We ran r2SCAN-D4/SMD//B3LYP-D4 with no outer waters on the aqueous conversion of [Sc(NO3)(OH)(H2O)4]⁺ (distorted pentagonal bipyramidal, singlet, ligand bound by 2 O) to [Sc(NO3)(OH)(H2O)3]⁺ (octahedral, singlet, ligand bound by 2 O) (balanced by liquid water; ligand, in any protonation state: nitrate) (remark: not checked against measurements) and found that its standard-state Gibbs free energy change (25 °C) is 23.0 kJ/mol. We ran rev-vdW-DF2 on subsurface interstitial N under the stepped Mo(321) surface (the most weakly bound atom of an adsorbed layer of 10.8 N atoms/nm² (6 per cell), with the others left on the surface, most stable site 2.15 to 4.3 Å deep) (remark: a whole plane shifted sideways, so it may depend on the slab's size) and found that its ν_min(N) (lowest of 3 modes, fixed host) is 425 1/cm, its second lowest of the three N normal-mode frequencies in a rigid host is 458 1/cm and its largest of the three nitrogen vibration frequencies in the rigid-lattice approximation is 748 1/cm. We ran LAK on interstitial N in a stack of monoclinic HfO2(010) between Mo(110) electrodes with 5.6 more O per nm² (10.3 Å from the electrode's outer plane at interface 2, in the monoclinic HfO2, 9.4×10¹³ per cm²) (remark: one site in one model) and found that its q at EF of the electrode is -1 e, its number of electrons the electrode gains from the defect, from Bader analysis is -0.39 and its Bader effective charge of the N atom (negative = electrons gained) is -0.98 e. We ran rev-vdW-DF2 on the reaction Al(CH3CH(CH2)CH3)3* → Al(CH3CH(CH2)CH3)2* + CH3CH(CH2)CH3* on Al-terminated θ-CuAl2(001) precovered with 2.7 (Cp) per nm² (supercell area of 1.83 nm²) (remark: this method missed its lab check on clean surfaces' barriers; the barrier may be too high, as the path starts above the reactants' lowest state; a lower path, on which other bonds change too, may exist) and found that its activation barrier relative to the adsorbed reactant is 1.63 eV and its transition-state energy relative to the gas-phase reactant is 0.41 eV. We ran r²SCAN on the H_{i}–Al_{Ge} pair in diamond-cubic Ge (Fd-3m, #227) (at the measured lattice, charge 0, Cs symmetry, local vibrational mode: the 2nd highest of 5, a bend or wag of H across its bonds to Ge and Al) (remark: the cell may be too small; less sure, as it changed much with one k-point) and found that its harmonic frequency ω is 654 1/cm and its harmonic wavenumber with deuterium substituted for the hydrogen atom of the defect is 498 1/cm. We ran DD-PBE0 on HSE06 geometries on the H_{i}–Ag_{Zn} pair in wurtzite ZnO (charge +1, spin 1/2, about Cs symmetry, nucleus: O with 3 Zn at 2.01 Å and 1 Ag at 2.17 Å, 2.17 Å from the atom with the most spin) (remark: sensitive to the k-mesh) and found that its a_iso(¹⁷O) is -54.1 MHz, its ¹⁷O dipolar hyperfine coupling T (A∥ = a_iso + 2T) is -39.3 MHz, its oxygen-17 quadrupole coupling constant (QCC) is -4.72 MHz and its spin density integrated over the atom's Voronoi cell is 0.237 electrons. We ran r²SCAN on an O atom (bonded to 2 Ga and 1 Zn; to 1 In, 2 Ga and 1 Zn without the defect; 1.81 Å from the defect) at interstitial H (charge -1; as a hydroxyl; nearest metals Ga at 2.5 Å, Ga at 2.6 Å, Ga at 2.6 Å, In at 2.8 Å and In at 2.8 Å) in amorphous In-Ga-Zn-O (In:Ga:Zn = 3:2:1) (remark: such values missed their lab check; a learned potential made the glass; it may ionize in a larger cell; metals trap two of the electrons, and in HSE06 such forms are almost never as stable as charge +1; includes a lasting rearrangement of the glass; the sign means little, as η is near 1) and found that its C_Q (e²qQ/h) of ¹⁷O is -3.54 MHz and its EFG asymmetry parameter η is 0.97. When a 2-atom Co cluster on the hydroxylated m-HfO2 (-111) surface, with terminal and bridging OH coverages of 2.3 and 2.3 nm⁻² (most stable structure located, not reacted with the substrate) is calculated with HSE06+D3(BJ)//r2SCAN+rVV10 (remark: the same calculation in r2SCAN+rVV10 missed its lab check), the energy per atom to break the cluster up completely into isolated adatoms on the surface is 0.72 eV, the energy to remove one atom from the cluster as an isolated adatom is 1.44 eV and the per-atom atomisation energy of the adsorbed cluster into gas-phase atoms, leaving the clean slab is 2.04 eV. We ran TASK on V_Si near the SiO2/4H-SiC(1-100) interface (in 4H-SiC, d = 5.5 Å from interface 1, site CN = 4 (C)) (remark: one site in one model; the defect moves or rebonds away from this site; the same calculation in HSE06 missed its lab check) and found that its U_eff (q = +1) is 0.89 eV, its U_eff (q = 0) is -0.90 eV and its U_eff (q = -1) is 1.06 eV. When oxygen interstitial close to the amorphous HfO2/amorphous In2O3 interface (1.4 Å deep in the a-In2O3 layer measured from interface 1, with bonds to 2 In and 1 O when charged +2, and to 4 In when charged -2) is calculated with TASK (remark: one site in one model; shallow levels aren't counted; includes a wider rearrangement of the stack; the defect moves or rebonds away from this site; its depth differs with its charge), the lowest-formation-energy charge state with the Fermi level at the valence band edge of amorphous In2O3 is 2 e and the stable charge state with the Fermi level at the conduction band minimum of a-In2O3 is -2 e. We ran CCSD(T)//ωB97X-D3(BJ) on the gas-phase dissociative ionization e⁻ + TiCl3(OEt) → TiCl2(OEt)⁺ + Cl + 2 e⁻ (remark: not checked against measurements; some of this molecule's thresholds have a large triples correction) and found that its Eth (thermochemical, 0 K) is 12.06 eV. We ran HSE on the Ti_{Al}–Hf_{Al} pair in wurtzite AlN (charge -1, spin 3/2, about C1 symmetry, nucleus: Al with 4 N at 1.82 to 1.91 Å, 3.12 Å from the atom with the most spin) (remark: the ground state is unsure) and found that its ²⁷Al quadrupolar coupling constant is -3.54 MHz, its EFG asymmetry parameter η is 0.34, its spin density integrated over the atom's Voronoi cell is 0.018 electrons, its s-orbital spin population in the atom's PAW sphere is 0.004 electrons, its Np↑ − Np↓ in the atom's PAW sphere is 0.004 electrons and its d-orbital spin population in the atom's PAW sphere is 0.003 electrons. We ran r²SCAN on interstitial Ru in amorphous Sc2O3 (charge state q = +1, electron chemical potential at midgap, average over the cells' most stable sites) (remark: not checked against measurements; a learned potential made the glass) and found that its solution energy referenced to bulk Ru is 2.69 eV and its solution energy with a gas-phase Ru atom as reference is -3.58 eV. When gaseous Br2 (name: bromine) is calculated with G0W0@ωB97X-D3(BJ)//ωB97X-D3(BJ) (remark: not checked against measurements), the binding energy of occupied level 4, counted from the highest, with levels of like energy grouped is 23.4 eV and the binding energy of occupied level 5, counted from the highest, with levels of like energy grouped is 26.7 eV. We ran G0W0@ωB97X-D3(BJ)//ωB97X-D3(BJ) on gaseous IrCp(CO)(N2) (name: carbonyl(cyclopentadienyl)(dinitrogen)iridium) (remark: not checked against measurements) and found that its binding energy of occupied level 1, counted from the highest, with levels of like energy grouped is 7.1 eV, its binding energy of occupied level 2, counted from the highest, with levels of like energy grouped is 8.1 eV, its binding energy of occupied level 3, counted from the highest, with levels of like energy grouped is 8.9 eV, its binding energy of occupied level 4, counted from the highest, with levels of like energy grouped is 9.6 eV, its binding energy of occupied level 5, counted from the highest, with levels of like energy grouped is 10.2 eV and its binding energy of occupied level 6, counted from the highest, with levels of like energy grouped is 10.7 eV. We ran r²SCAN on P bound to the Mo vacancy in cubic Mo3Si (Pm-3n, #223) (remark: not checked against measurements) and found that its log₁₀ cv for 50% P trapping at 100 °C (cv in vacancies per host atom) is -85.6, its log₁₀ cv for 50% P trapping at 400 °C (cv in vacancies per host atom) is -47.7 and its log₁₀ cv for 50% P trapping at 800 °C (cv in vacancies per host atom) is -30.1. When the band of the umbrella of CH3 bonded to O (3 modes per cell) at the reacting site before the step O-Hf(OMe)3* + H2O → O-Hf(OH)(OMe)2* + MeOH (earlier: Hf(OMe)4 monomer binds at O-H and loses OMe as MeOH) on SiO2(101) (α-cristobalite, 4.9 single silanols/nm²) (1.6 nm² surface cell) is calculated with r2SCAN+rVV10 (remark: such values missed their lab check in r2SCAN+rVV10), the lowest harmonic frequency in the band is 1466 1/cm and the highest harmonic frequency in the band is 1473 1/cm. We ran r2SCAN+rVV10 on a gain peak (mostly the antisymmetric C-H stretch of CH3 bonded to C) in the infrared difference spectrum (after less before, reacting groups only, field normal to the surface, 20 cm-1 line width) of the step Si-H* + Hf(NEtMe)4 → Si-Hf(NEtMe)3* + HNEtMe on Si(100)-(2×1), with one H on each dimer atom (1.2 nm² cell) (remark: the product may have lower forms) and found that its harmonic frequency ω is 3087 1/cm. We ran RPBE//rev-vdW-DF2 on the reaction cyclo[CCHCH(O)CHCH]* → cyclo[CCHCHCHCH]* + O* on Pt(111) and found that its activation barrier relative to the adsorbed reactant is 0.95 eV. When single O atom on CoAl(110) (Al/Co termination) with 6.6 preadsorbed CO per nm² (supercell area of 0.91 nm²) is calculated with rev-vdW-DF2, the minimum bond length from adsorbed-species oxygen to surface aluminum is 1.81 Å and the minimum bond length from adsorbed-species oxygen to surface cobalt is 2.00 Å. When an SnS-type monolayer of GeS (at -2% biaxial strain, in a form that is relaxed from a start with the two planes slid opposite ways, and the metals close together between the chalcogens, on the polar form's lattice) is calculated with LDA (remark: not checked against measurements; the gap closes, so it's sensitive to the k-mesh), the total energy with respect to the polar structure is 130.09 meV per 4-atom cell. When the breaking of the Si-N bond by OH⁻(aq) in SiN_x modeled as the cluster SiF3-N(SiH3)2 (4 extra explicit H2O, [etchant] = 1 M, associative pathway) is calculated with ωB97M-V/SMD//B3LYP-D4 (remark: this method missed its lab check; ωB97M-V's Si-N barriers are far below those from measured etch rates), the effective activation Gibbs energy at 25 °C (maximum rise above the lowest preceding minimum, reactants included) is 81.9 kJ/mol and the log10 of the Eyring rate constant per bond (s⁻¹) at 25 °C and 1 M etchant is -1.6. We ran harmonic transition-state theory on r2SCAN+rVV10//rev-vdW-DF2 on Al(CH3CH(CH2)CH3)2F* decomposition to Al(CH3CH(CH2)CH3)2* + F* on the Al termination of Ni2Al3(10-11) (remark: the same calculation in rev-vdW-DF2 missed its lab check on barriers) and found that its log10 of the forward rate constant in s⁻¹ at 200 °C is 6.0, its log10 of the forward rate constant in s⁻¹ at 300 °C is 7.3, its log10 of the forward rate constant in s⁻¹ at 400 °C is 8.2, its log10 of the reverse rate constant in s⁻¹ at 300 °C, per site at unit coverages is 7.8 and its log10 of the reaction probability per incident gas molecule at 300 °C is 0.0. We ran HSE on In on P's site near the interface of pseudomorphic In0.5Ga0.5As on InP(001) (2.1 Å into the InP from interface 1, at a site bonded to 4 In) (remark: one site in one model) and found that its total spin magnetic moment (q = -2) is 0.00 μ_B, its distance from the In atom to its nearest bonded neighbour, In, charge state -2 is 2.639 Å and its Q(In) from IAO analysis, charge state -2 is -0.44 e.